Simulation summary

RPBE-D3//r2SCAN+rVV10 predicts that HNMe2 adsorbed on fluorinated bixbyite Y2O3(111), with 3.1 bridging F per nm² (undissociated, 0.52 molecules/nm²) (remark: not checked against measurements) has an adsorption energy (negative if bound) of -1.20 eV.
PBEsol gives the band of the S-C stretch of CH2 bonded to C and S (mixed with the skeletal bend at Mo bonded to 10 Mo and S; one mode per cell) at the reacting site after the step EtSH → SEt* + H* (EtSH dissociates at a bond to H) on clean Mo(110) (computational cell 1.1 nm² in area) (remark: not checked against measurements; the product may have lower forms) an infrared intensity (per cell, field normal to the surface) of 1.3 km/mol.
rev-vdW-DF2//r2SCAN+rVV10 predicts that the reaction Ru(tmm)(CO)3 → Ru(tmm)(CO)2* + CO* (Ru(tmm)(CO)3 = tricarbonyl(trimethylenemethane)ruthenium) at a full inhibitor layer of methanesulfonic acid (bound by MeSO3H → CH3SO3* + ½ H2; 5.4 per nm²) on clean Cu(111) (1.48 nm² of surface per supercell) (remark: not checked against measurements; a surface atom is drawn up, over an unknown barrier; the inhibitors move aside, over an unknown barrier; the reference layer relaxed to a lower form) has a reaction energy (from the separated reactants to the adsorbed products) of 1.26 eV.
r2SCAN-D4//ωB97X-D3(BJ) predicts that the dissociative attachment process e + RuFCl2 → Cl + RuFCl⁻ in the gas phase (remark: not checked against measurements) has a thermochemical threshold energy at 0 K of 0.64 eV.
r2SCAN ΔSCF on r2SCAN+rVV10 geometries predicts that a surface Ga atom (bonded to 4 O, and to Cl of the adsorbate; 2.1 Å below the adsorbate-free surface's top heavy atom) beside intact adsorbed ZrCl4 on bare, unpassivated amorphous InGaZnO4 (adsorbed at a surface density of 0.86 × 10¹⁴ per cm²) (remark: its lab check passed, but had no case like this; one small patch, and a learned potential made the glass; its calibration, in a metal, may not carry over) has a core-level Ga 2p3/2 binding energy (from the vacuum level of the adsorbate-free surface, calibrated to one measured line) of 1123.56 eV.
r2SCAN+rVV10 on rescaled rev-vdW-DF2 geometries predicts that a substitutional Cl atom in the topmost atomic layer of the stepped Ru(101̄5) surface (Cl moves off-site on relaxation) (remark: the same calculation in rev-vdW-DF2 missed its lab check on pure metals) has a substitution energy (Cl taken from gaseous HCl minus ½ H2, Ru returned to solid Ru) of -1.39 eV and a segregation energy (from the like site 3.9 Å deep, negative if this site is favored) of -5.85 eV.
ωB97M-V/SMD//B3LYP-D4 with no outer waters predicts that the aqueous conversion of [YCl2(OH)(H2O)4] (pentagonal bipyramidal, singlet) to [YCl2(OH)(H2O)5] (dodecahedral, singlet) (equation balanced using liquid H2O) (remark: not checked against measurements) has a standard Gibbs energy change at 25 °C of 4.3 kJ/mol.
r2SCAN ΔSCF predicts that S on Si's site next to interstitial H in diamond cubic Si in Fd-3m (charge +1, atom: S with 3 Si at 2.33 Å, part of the defect) (remark: such values missed their lab check, which had only other elements; one k-point can split like atoms by about 0.3 eV) has an initial-state part of the S 2p shift (relative to S on Si's site at charge 0) of 0.24 eV.
B2GP-PLYP-D3(BJ)//ωB97X-D3(BJ) gives gaseous GeH2FCl (name: chlorofluorogermane) a vertical ionization energy of 11.86 eV.
r2SCAN predicts that the P-F pair (P_N–F_N) in GaN (lowest-energy configuration for each charge state) (remark: not checked against measurements) has a relaxation volume (charge +2, Fermi level at the valence band top) of 21.1 Å³, a relaxation volume (charge +2, Fermi level at the conduction band bottom) of 32.5 Å³, a slope of the formation energy with tensile biaxial strain in the (001) plane (charge +2, Fermi level at the valence band top) of -474 meV/%, a slope of the formation energy with tensile strain under uniaxial stress along [100] (charge +2, Fermi level at the valence band top, minimum over orientations) of -165 meV/% and a slope of the formation energy with tensile strain under uniaxial stress along [100] (charge +2, Fermi level at the valence band top, maximum over orientations) of -150 meV/%.
r2SCAN+rVV10//rev-vdW-DF2 gives the reaction WF6* + Si* → WF5* + SiF* on the W(110) surface (remark: the same calculation in rev-vdW-DF2 missed its lab check; an adsorbed state has a lower form, perhaps behind a barrier) an activation barrier from the separately adsorbed reactants of 0.83 eV.
LDA on PBEsol geometries gives antisite disorder in Al3Li in Pm-3m (long-range order parameter 0.00, where 1 is ordered and 0 random) a density of states at the Fermi level of 0.36 states/(eV atom) and an energy above the perfect crystal of 0.043 eV/atom.